CdSiF6 in R-3, +2% biaxial strain in the (10-10) plane, other dimensions held
functional: DFT-LDA
energy relative to the unstrained cell: 3.068 meV/atom
mean in-plane stress, positive in tension: 1.959 GPa

orthorhombic Mg₂HgZnTe₄ in Pmm2, orthorhombic, ε_biax = -0.8% in the (100) plane
functional: DFT (PBEsol)
energy relative to the unstrained cell: 0.879 meV/atom
mean in-plane stress, positive in tension: -0.547 GPa

tetragonal MgCd₂Hg₂Se₅ in I4̄m2, tetragonal, uniaxially strained by -3.6% along [110]
functional: r2SCAN meta-GGA
energy relative to the unstrained cell: 2.604 meV/atom
uniaxial stress, positive in tension: -0.761 GPa

orthorhombic copper germanium telluride in Imm2, orthorhombic, ε_biax = -1% in the (010) plane
functional: PET-MAD-S 1.6 (machine-learned potential)
energy relative to the unstrained cell: 1.633 meV/atom
mean in-plane stress, positive in tension: -0.985 GPa

trigonal ordered Hf₀.₅Ti₀.₅S₂ in P3̄m1, trigonal, ε_biax = +1.2% in the (0001) plane
functional: r²SCAN+rVV10
energy relative to the unstrained cell: 3.070 meV/atom
mean in-plane stress, positive in tension: 2.075 GPa

ZrTiSnSe6 in P3m1, +1.5% uniaxial strain along [0001], other dimensions held
functional: r²SCAN+D3(BJ)
energy relative to the unstrained cell: 0.562 meV/atom
uniaxial stress, positive in tension: 0.476 GPa

tetragonal SrAuCuGe₂ in I4̄m2, tetragonal, +2.25% biaxial strain in (001), no Poisson relaxation
functional: PET-OMat-S (machine-learned potential)
energy relative to the unstrained cell: 8.519 meV/atom
mean in-plane stress, positive in tension: 2.792 GPa

cubic LiLuNiSn in F4̄3m, cubic, +2% biaxial strain in (001), no Poisson relaxation
functional: OFR2
energy relative to the unstrained cell: 8.760 meV/atom
mean in-plane stress, positive in tension: 4.272 GPa

rock-salt indium(III) phosphide in Fm3̄m, cubic, ε_biax = +0.5% in the (110) plane
functional: GFN1-xTB (tight binding)
energy relative to the unstrained cell: 0.647 meV/atom
mean in-plane stress, positive in tension: 0.910 GPa

rhombohedral ordered Mg₀.₅Zn₀.₅Se in R3m, rhombohedral, -3.6% biaxial strain in (0001), no Poisson relaxation
functional: DFT (PBEsol)
energy relative to the unstrained cell: 28.85 meV/atom
mean in-plane stress, positive in tension: -5.374 GPa

tetragonal Cu₂HgPbS₄ in I4̄2m, tetragonal, +2% biaxial strain in (001), no Poisson relaxation
functional: HSE06 hybrid DFT
energy relative to the unstrained cell: 7.227 meV/atom
mean in-plane stress, positive in tension: 2.499 GPa

monoclinic PtAu₂ in C2/m, monoclinic, uniaxially strained by -2.4% along [100]
functional: EAM (force field)
energy relative to the unstrained cell: 2.329 meV/atom
uniaxial stress, positive in tension: -1.875 GPa

Cu2InGaSe2Te2 in C2, +3% biaxial strain in the (001) plane
functional: r²SCAN+rVV10
energy relative to the unstrained cell: 15.23 meV/atom
mean in-plane stress, positive in tension: 3.101 GPa

monoclinic Ba₂Ag₂S₂Se in C2/m, monoclinic, +3% biaxial strain in (001), no Poisson relaxation
functional: DFT (PBEsol)
energy relative to the unstrained cell: 16.06 meV/atom
mean in-plane stress, positive in tension: 2.871 GPa

rhombohedral indium monosulfide in R3̄m, rhombohedral, under +3% shear between [112̄0] and [0001]
functional: DFT-LDA
energy relative to the unstrained cell: 0.936 meV/atom
shear stress: 0.390 GPa

η-AuSn4 in Ccce, -3% uniaxial strain along [100]
functional: r2SCAN meta-GGA
remark: doubtful
energy relative to the unstrained cell: 5.792 meV/atom